PET-MAD-S 1.6 (machine-learned potential) gives MgCd3S3Se in P3m1 (+2.4% biaxial strain in the (0001) plane) a strain energy per atom of 7.885 meV per atom and a half-trace of the in-plane stress tensor (compression negative) of 2.040 GPa.